Relaxed structures from a DFT study of Ga2O3 (C2/m); β-gallia-type structure, axes b < c < a, β = 104°, in uniaxial strain normal to (010)

They can include metastable forms, forms that only their symmetry keeps from distorting, and reference structures, such as a clean host or a free molecule. Many lattices were held, and may come from another functional.

The crystal (Ga2O3), relaxed in r2SCAN with its uniaxial tensile strain held at 1.2% and no other strain:
{"group": "C2/m", "cell": {"a": 12.273, "b": 3.082, "c": 5.818, "beta": 103.79}, "sites": [["Ga", "4i", 0.0898, 0, 0.7946], ["Ga", "4i", 0.1586, 0.5, 0.3141], ["O", "4i", 0.0042, 0.5, 0.7436], ["O", "4i", 0.1632, 0, 0.1097], ["O", "4i", 0.1735, 0, 0.5639]]}

The crystal (Ga2O3), relaxed in r2SCAN with its uniaxial tensile strain held at 3% and no other strain:
{"group": "C2/m", "cell": {"a": 12.273, "b": 3.136, "c": 5.818, "beta": 103.79}, "sites": [["Ga", "4i", 0.0885, 0, 0.7938], ["Ga", "4i", 0.1587, 0.5, 0.3132], ["O", "4i", 0.0045, 0.5, 0.7429], ["O", "4i", 0.1611, 0, 0.1101], ["O", "4i", 0.174, 0, 0.5653]]}

The crystal (Ga2O3), relaxed in r2SCAN with its uniaxial tensile strain held at 6% and no other strain:
{"group": "C2/m", "cell": {"a": 12.273, "b": 3.228, "c": 5.818, "beta": 103.79}, "sites": [["Ga", "4i", 0.0863, 0, 0.7925], ["Ga", "4i", 0.1588, 0.5, 0.3112], ["O", "4i", 0.0048, 0.5, 0.7422], ["O", "4i", 0.1575, 0, 0.1108], ["O", "4i", 0.1749, 0, 0.5686]]}

The crystal (Ga2O3), relaxed in r2SCAN with its uniaxial tensile strain held at 9% and no other strain:
{"group": "C2/m", "cell": {"a": 12.273, "b": 3.319, "c": 5.818, "beta": 103.79}, "sites": [["Ga", "4i", 0.084, 0, 0.7917], ["Ga", "4i", 0.1586, 0.5, 0.3087], ["O", "4i", 0.0049, 0.5, 0.7413], ["O", "4i", 0.1537, 0, 0.1116], ["O", "4i", 0.176, 0, 0.573]]}

The crystal (Ga2O3), relaxed in r2SCAN with its uniaxial tensile strain held at 12% and no other strain:
{"group": "C2/m", "cell": {"a": 12.273, "b": 3.41, "c": 5.818, "beta": 103.79}, "sites": [["Ga", "4i", 0.0823, 0, 0.7912], ["Ga", "4i", 0.158, 0.5, 0.3056], ["O", "4i", 0.0051, 0.5, 0.7408], ["O", "4i", 0.1497, 0, 0.1125], ["O", "4i", 0.1776, 0, 0.5787]]}

The crystal (Ga2O3), relaxed in r2SCAN with its uniaxial tensile strain held at 15% and no other strain:
{"group": "C2/m", "cell": {"a": 12.273, "b": 3.502, "c": 5.818, "beta": 103.79}, "sites": [["Ga", "4i", 0.0798, 0, 0.7903], ["Ga", "4i", 0.1581, 0.5, 0.3004], ["O", "4i", 0.0042, 0.5, 0.7399], ["O", "4i", 0.1457, 0, 0.1125], ["O", "4i", 0.1792, 0, 0.5855]]}

The crystal (Ga2O3), relaxed in r2SCAN with its uniaxial tensile strain held at 18% and no other strain:
{"group": "C2/m", "cell": {"a": 12.273, "b": 3.593, "c": 5.818, "beta": 103.79}, "sites": [["Ga", "4i", 0.0782, 0, 0.7906], ["Ga", "4i", 0.1576, 0.5, 0.2939], ["O", "4i", 0.0037, 0.5, 0.74], ["O", "4i", 0.1416, 0, 0.114], ["O", "4i", 0.1812, 0, 0.5946]]}

The crystal (Ga2O3), relaxed in r2SCAN with its uniaxial tensile strain held at 24% and no other strain:
{"group": "C2/m", "cell": {"a": 12.273, "b": 3.776, "c": 5.818, "beta": 103.79}, "sites": [["Ga", "4i", 0.0743, 0, 0.7933], ["Ga", "4i", 0.1551, 0.5, 0.276], ["O", "4i", 0.0029, 0.5, 0.7406], ["O", "4i", 0.1308, 0, 0.1194], ["O", "4i", 0.1866, 0, 0.6218]]}

The crystal (Ga2O3), relaxed in r2SCAN with its uniaxial tensile strain held at 21% and no other strain:
{"group": "C2/m", "cell": {"a": 12.273, "b": 3.684, "c": 5.818, "beta": 103.79}, "sites": [["Ga", "4i", 0.0761, 0, 0.7913], ["Ga", "4i", 0.1566, 0.5, 0.2852], ["O", "4i", 0.0033, 0.5, 0.7402], ["O", "4i", 0.1361, 0, 0.1163], ["O", "4i", 0.1839, 0, 0.6075]]}

The crystal (Ga2O3), relaxed in r2SCAN with its uniaxial tensile strain held at 27% and no other strain:
{"group": "C2/m", "cell": {"a": 12.273, "b": 3.867, "c": 5.818, "beta": 103.79}, "sites": [["Ga", "4i", 0.0704, 0, 0.7985], ["Ga", "4i", 0.1528, 0.5, 0.2694], ["O", "4i", 0.0045, 0.5, 0.7423], ["O", "4i", 0.1212, 0, 0.1283], ["O", "4i", 0.1903, 0, 0.6435]]}

The crystal (Ga2O3), relaxed in PBEsol with its uniaxial tensile strain held at 1.2% and no other strain:
{"group": "C2/m", "cell": {"a": 12.291, "b": 3.088, "c": 5.816, "beta": 103.7}, "sites": [["Ga", "4i", 0.0896, 0, 0.7948], ["Ga", "4i", 0.1588, 0.5, 0.314], ["O", "4i", 0.004, 0.5, 0.7436], ["O", "4i", 0.164, 0, 0.1099], ["O", "4i", 0.1735, 0, 0.5632]]}

The crystal (Ga2O3), relaxed in PBEsol with its uniaxial tensile strain held at 3% and no other strain:
{"group": "C2/m", "cell": {"a": 12.291, "b": 3.143, "c": 5.816, "beta": 103.7}, "sites": [["Ga", "4i", 0.0882, 0, 0.7941], ["Ga", "4i", 0.1588, 0.5, 0.3133], ["O", "4i", 0.0044, 0.5, 0.7428], ["O", "4i", 0.1618, 0, 0.1104], ["O", "4i", 0.1739, 0, 0.5646]]}

The crystal (Ga2O3), relaxed in PBEsol with its uniaxial tensile strain held at 6% and no other strain:
{"group": "C2/m", "cell": {"a": 12.291, "b": 3.235, "c": 5.816, "beta": 103.7}, "sites": [["Ga", "4i", 0.0861, 0, 0.7932], ["Ga", "4i", 0.1587, 0.5, 0.3118], ["O", "4i", 0.0049, 0.5, 0.7424], ["O", "4i", 0.158, 0, 0.1116], ["O", "4i", 0.1748, 0, 0.5681]]}

The crystal (Ga2O3), relaxed in PBEsol with its uniaxial tensile strain held at 9% and no other strain:
{"group": "C2/m", "cell": {"a": 12.291, "b": 3.326, "c": 5.816, "beta": 103.7}, "sites": [["Ga", "4i", 0.0838, 0, 0.7922], ["Ga", "4i", 0.1587, 0.5, 0.3092], ["O", "4i", 0.0051, 0.5, 0.7409], ["O", "4i", 0.1539, 0, 0.1122], ["O", "4i", 0.1759, 0, 0.5719]]}

The crystal (Ga2O3), relaxed in PBEsol with its uniaxial tensile strain held at 12% and no other strain:
{"group": "C2/m", "cell": {"a": 12.291, "b": 3.418, "c": 5.816, "beta": 103.7}, "sites": [["Ga", "4i", 0.0818, 0, 0.7918], ["Ga", "4i", 0.1582, 0.5, 0.3065], ["O", "4i", 0.0051, 0.5, 0.7403], ["O", "4i", 0.1497, 0, 0.1135], ["O", "4i", 0.1772, 0, 0.5774]]}

The crystal (Ga2O3), relaxed in PBEsol with its uniaxial tensile strain held at 15% and no other strain:
{"group": "C2/m", "cell": {"a": 12.291, "b": 3.509, "c": 5.816, "beta": 103.7}, "sites": [["Ga", "4i", 0.0799, 0, 0.7916], ["Ga", "4i", 0.1576, 0.5, 0.3028], ["O", "4i", 0.0049, 0.5, 0.7394], ["O", "4i", 0.1452, 0, 0.1146], ["O", "4i", 0.1789, 0, 0.5839]]}

The crystal (Ga2O3), relaxed in PBEsol with its uniaxial tensile strain held at 18% and no other strain:
{"group": "C2/m", "cell": {"a": 12.291, "b": 3.601, "c": 5.816, "beta": 103.7}, "sites": [["Ga", "4i", 0.0779, 0, 0.792], ["Ga", "4i", 0.157, 0.5, 0.2982], ["O", "4i", 0.0043, 0.5, 0.7397], ["O", "4i", 0.1407, 0, 0.1162], ["O", "4i", 0.1807, 0, 0.5922]]}

The crystal (Ga2O3), relaxed in PBEsol with its uniaxial tensile strain held at 24% and no other strain:
{"group": "C2/m", "cell": {"a": 12.291, "b": 3.784, "c": 5.816, "beta": 103.7}, "sites": [["Ga", "4i", 0.0722, 0, 0.7953], ["Ga", "4i", 0.155, 0.5, 0.2844], ["O", "4i", 0.0039, 0.5, 0.7396], ["O", "4i", 0.1275, 0, 0.1241], ["O", "4i", 0.1857, 0, 0.6196]]}

The crystal (Ga2O3), relaxed in PBEsol with its uniaxial tensile strain held at 21% and no other strain:
{"group": "C2/m", "cell": {"a": 12.291, "b": 3.692, "c": 5.816, "beta": 103.7}, "sites": [["Ga", "4i", 0.0754, 0, 0.2927], ["Ga", "4i", 0.1563, 0.5, 0.7908], ["O", "4i", 0.004, 0.5, 0.2397], ["O", "4i", 0.1348, 0, 0.619], ["O", "4i", 0.1831, 0, 0.1043]]}

The crystal (Ga2O3), relaxed in PBEsol with its uniaxial tensile strain held at 22.5% and no other strain:
{"group": "C2/m", "cell": {"a": 12.291, "b": 3.738, "c": 5.816, "beta": 103.7}, "sites": [["Ga", "4i", 0.0739, 0, 0.2938], ["Ga", "4i", 0.1557, 0.5, 0.787], ["O", "4i", 0.0038, 0.5, 0.2397], ["O", "4i", 0.1313, 0, 0.6212], ["O", "4i", 0.1845, 0, 0.1119]]}

The crystal (Ga2O3), relaxed in RPBE with its uniaxial tensile strain held at 1.2% and no other strain:
{"group": "C2/m", "cell": {"a": 12.606, "b": 3.148, "c": 5.931, "beta": 103.67}, "sites": [["Ga", "4i", 0.0887, 0, 0.7943], ["Ga", "4i", 0.1583, 0.5, 0.3138], ["O", "4i", 0.0045, 0.5, 0.7426], ["O", "4i", 0.1612, 0, 0.1097], ["O", "4i", 0.1742, 0, 0.5663]]}

The crystal (Ga2O3), relaxed in RPBE with its uniaxial tensile strain held at 3% and no other strain:
{"group": "C2/m", "cell": {"a": 12.606, "b": 3.204, "c": 5.931, "beta": 103.67}, "sites": [["Ga", "4i", 0.0875, 0, 0.7938], ["Ga", "4i", 0.1584, 0.5, 0.3128], ["O", "4i", 0.0048, 0.5, 0.7422], ["O", "4i", 0.1593, 0, 0.1101], ["O", "4i", 0.1747, 0, 0.5679]]}

The crystal (Ga2O3), relaxed in RPBE with its uniaxial tensile strain held at 6% and no other strain:
{"group": "C2/m", "cell": {"a": 12.606, "b": 3.297, "c": 5.931, "beta": 103.67}, "sites": [["Ga", "4i", 0.0856, 0, 0.7928], ["Ga", "4i", 0.1584, 0.5, 0.3103], ["O", "4i", 0.005, 0.5, 0.7417], ["O", "4i", 0.156, 0, 0.1107], ["O", "4i", 0.1758, 0, 0.5716]]}

The crystal (Ga2O3), relaxed in RPBE with its uniaxial tensile strain held at 9% and no other strain:
{"group": "C2/m", "cell": {"a": 12.606, "b": 3.391, "c": 5.931, "beta": 103.67}, "sites": [["Ga", "4i", 0.0837, 0, 0.7918], ["Ga", "4i", 0.1583, 0.5, 0.307], ["O", "4i", 0.005, 0.5, 0.7409], ["O", "4i", 0.1525, 0, 0.1111], ["O", "4i", 0.1771, 0, 0.5763]]}

The crystal (Ga2O3), relaxed in RPBE with its uniaxial tensile strain held at 12% and no other strain:
{"group": "C2/m", "cell": {"a": 12.606, "b": 3.484, "c": 5.931, "beta": 103.67}, "sites": [["Ga", "4i", 0.0819, 0, 0.7911], ["Ga", "4i", 0.1581, 0.5, 0.3027], ["O", "4i", 0.0046, 0.5, 0.7406], ["O", "4i", 0.149, 0, 0.1114], ["O", "4i", 0.1787, 0, 0.5824]]}

The crystal (Ga2O3), relaxed in RPBE with its uniaxial tensile strain held at 15% and no other strain:
{"group": "C2/m", "cell": {"a": 12.606, "b": 3.577, "c": 5.931, "beta": 103.67}, "sites": [["Ga", "4i", 0.0804, 0, 0.791], ["Ga", "4i", 0.1577, 0.5, 0.2973], ["O", "4i", 0.0038, 0.5, 0.7401], ["O", "4i", 0.1454, 0, 0.112], ["O", "4i", 0.1805, 0, 0.5898]]}

The crystal (Ga2O3), relaxed in RPBE with its uniaxial tensile strain held at 24% and no other strain:
{"group": "C2/m", "cell": {"a": 12.606, "b": 3.857, "c": 5.931, "beta": 103.67}, "sites": [["Ga", "4i", 0.0764, 0, 0.794], ["Ga", "4i", 0.1543, 0.5, 0.2709], ["O", "4i", 0.0023, 0.5, 0.7405], ["O", "4i", 0.1309, 0, 0.1183], ["O", "4i", 0.1889, 0, 0.6267]]}

The crystal (Ga2O3), relaxed in RPBE with its uniaxial tensile strain held at 19.56% and no other strain:
{"group": "C2/m", "cell": {"a": 12.606, "b": 3.719, "c": 5.931, "beta": 103.67}, "sites": [["Ga", "4i", 0.0782, 0, 0.791], ["Ga", "4i", 0.1567, 0.5, 0.2841], ["O", "4i", 0.0025, 0.5, 0.7399], ["O", "4i", 0.1388, 0, 0.1136], ["O", "4i", 0.1844, 0, 0.6062]]}

The crystal (Ga2O3), relaxed in RPBE with its uniaxial tensile strain held at 21% and no other strain:
{"group": "C2/m", "cell": {"a": 12.606, "b": 3.764, "c": 5.931, "beta": 103.67}, "sites": [["Ga", "4i", 0.0776, 0, 0.7916], ["Ga", "4i", 0.156, 0.5, 0.2795], ["O", "4i", 0.0023, 0.5, 0.74], ["O", "4i", 0.1362, 0, 0.1147], ["O", "4i", 0.1859, 0, 0.6128]]}

The crystal (Ga2O3), relaxed in RPBE with its uniaxial tensile strain held at 18% and no other strain:
{"group": "C2/m", "cell": {"a": 12.606, "b": 3.671, "c": 5.931, "beta": 103.67}, "sites": [["Ga", "4i", 0.0789, 0, 0.7907], ["Ga", "4i", 0.1571, 0.5, 0.2886], ["O", "4i", 0.0029, 0.5, 0.74], ["O", "4i", 0.1411, 0, 0.1128], ["O", "4i", 0.1831, 0, 0.6004]]}
